First-principles data

compound	space group	system	functional	remark	result
P42/nmc-phase HfO2 with 6.25% Gd and 3.12% Si cation substitution, compensated by vacancies on 1.56% of the O sites	-	stress-free, Hf29Gd2SiO63 SQS supercell, one configuration	hybrid DFT (HSE06)	not checked against measurements; the tetragonal cell is distorted, and is tetragonal only on average; 4f levels left out	theoretical band gap (counting any defect levels) 6.0 eV
aqueous conversion of [MoO2Cl2(OH)(H2O)]⁻ (distorted octahedral, singlet) to [MoO2Cl2(OH)]⁻ (square pyramidal, singlet)	-	H₂O(l) used to balance the equation	LC-ωPBE-D3(BJ)/SMD//B3LYP-D4 with no outer waters	not checked against measurements	standard Gibbs energy change at 25 °C -1.5 kJ/mol
amorphous InGaZnO4	-	O atom (bonded to 1 In, 1 Ga and 1 Zn; to 1 In, 1 Ga and 2 Zn without the defect; 2.39 Å from the defect) at an O vacancy (charge +2; the missing O was bonded to 3 In and 1 Ga; nearest metals In at 2.2 Å, Ga at 2.2 Å, In at 2.4 Å, In at 2.9 Å and Zn at 3.5 Å)	DFT (r2SCAN)	not checked against measurements; a learned potential made the glass; without the cell's charged background, about 0.2 eV higher per unit of positive charge; with the core hole its sign may differ	initial-state O 1s binding-energy shift (relative to its element's mean in the defect-free film) 0.02 eV; initial-state O 1s binding-energy shift (relative to the same atom without the defect) 0.23 eV
CH* on Zn-precovered Ir(111), 15.5 Zn nm⁻²	-	A = 1.03 nm²	rev-vdW-DF2	-	shortest bond from adsorbate C to surface Zn 1.99 Å; C-H bond length within the adsorbate 1.10 Å
insertion GaF3(g) + SiH2(g) → Ga(SiH2F)F2(g)	-	-	r²SCAN-D4//ωB97X-D3(BJ)	-	reaction enthalpy at 298 K -329.6 kJ/mol
the aqueous reaction H2O2 + H12Si6 (SMILES [SiH2]1[SiH2][SiH2][SiH2][SiH2][SiH2]1) → H2O + H12OSi6 (SMILES O1[SiH2][SiH2][SiH2][SiH2][SiH2][SiH2]1)	-	undissociated molecules at 1 mol/L in pure water, no explicit solvent	ωB97M-V/C-PCM//B3LYP-D4	checked against only a few measurements	Gibbs energy of reaction at 25 °C -479.1 kJ/mol
bare NiAl(110)	-	surface Al atom (bonded to 6 Ni and 2 Al, and to O of the adsorbate; 0.2 Å above the adsorbate-free surface's top heavy atom) beside intact adsorbed MeOH, coverage 1.08 per nm²	r²SCAN on r²SCAN+rVV10 geometries	-	Bader charge of Al (ground state) 1.76 e; Bader charge of Al (with the core hole, counting its charge) 0.33 e
reaction Ag(PH3)(g) + e⁻ → Ag⁻(g) + PH3(g)	-	-	r²SCAN-D4//ωB97X-D3(BJ)	not checked against measurements	thermochemical threshold energy at 0 K -0.90 eV
AcOOH oxidation in aqueous medium of the Si–Ge bond in a cluster mimicking SiGe beneath a native oxide film (Si(OSiH3)2(GeH3)-GeH3)	-	3 additional explicit water molecules, 1 M etchant, stepwise oxidation	LC-ωPBE-D3(BJ)/SMD//B3LYP-D4	this method missed its lab check; ωB97M-V's barriers for Ge and SiGe are far above those from measured etch rates	Gibbs energy barrier at 25 °C (largest rise from the reactants or any minimum reached first) 94.4 kJ/mol; log10 of the Eyring rate per bond in s⁻¹ (25 °C, 1 mol/L of etchant) -3.8
the reaction CH3NCH2* → CH2NCH2* + H* on Cu(111)	-	-	r²SCAN+rVV10//rev-vdW-DF2	the same calculation in rev-vdW-DF2 missed its lab check	activation barrier from the adsorbed reactant 0.99 eV; energy of the transition state relative to the gas-phase reactant 0.00 eV
Si0.5Ge0.5(100)-(2×1):H (one H per dimer atom)	-	etch step (*Ge)(*GeH)(*Si)SiF + HF(g) → (*GeH)(*Si)SiF2 + *GeH (HF breaking the Si-Ge back bond), reacting Si initially bonded to F (1.61 Å), Si (2.36 Å), Ge (2.39 Å) and Ge (2.46 Å), breaking the 2.39 Å bond, cell area 1.22 nm²	RPBE//r²SCAN+rVV10	r2SCAN+rVV10 missed its lab check on barriers; one random arrangement of the alloy	activation barrier (from the adsorbed state) 1.49 eV; transition-state energy (relative to the separated reactants) 1.42 eV; reverse barrier 1.59 eV
the gas-phase dissociative electron attachment e⁻ + InCl2(NC4H8) → InCl(NC4H8) + Cl⁻	-	ligand: pyrrolidino	B2GP-PLYP-D3(BJ)//ωB97X-D3(BJ)	not checked against measurements	thermochemical threshold energy at 0 K 0.05 eV
SrAg2Si2	I4/mmm	-	r²SCAN + spin-orbit coupling + Boltzmann transport	the same calculation in r2SCAN missed its lab check	phonon-limited resistivity at 373 K (along a) 15.6 μΩ cm; phonon-limited resistivity at 373 K (along c) 9.96 μΩ cm; phonon-limited resistivity at 373 K (averaged over directions) 13.1 μΩ cm
β-Si3N4	P63/m, No. 176	point defect S_N, N site type: 3 × Si at mean 1.74 Å, spin polarization 0 μB at q = -1 and 1 μB at q = -2, metastable minimum used for q = -1	hybrid DFT (HSE06)	it has rearranged away from the named sites; one charge is never the lowest (negative U)	mass-weighted displacement ΔQ between the charge states (-1/-2) 3.76 amu^½ Å; largest displacement of an atom between the charge states (-1/-2) 0.49 Å
wurtzite Ga0.75Sc0.25N with In on 2.08% of the cation sites	-	stress-free, one quasi-random Ga35Sc12InN48 cell	hybrid DFT (HSE06)	this method missed its lab check	theoretical band gap (counting any defect levels) 3.5 eV
N adsorbed on clean RuAl(110), coverage 4.0 nm⁻²	-	reaction NH3(g) → N(surface) + 3/2 H2(g), cell area 1.00 nm²	rev-vdW-DF2//r²SCAN+rVV10	r2SCAN+rVV10 missed its lab check; r2SCAN+rVV10's magnetism here may be an artefact	mean reaction energy (from zero up to this coverage) 0.06 eV